{"compound": "CdMgZn2S4", "space_group": "#156", "method": "PBE+D3(BJ)", "electron effective mass m* [m_0]": 0.19}
{"compound": "C15 HfNi2", "space_group": "#227", "method": "PBE", "N(E) within ~0.4 eV of EF [states/eV per atom]": 0.765}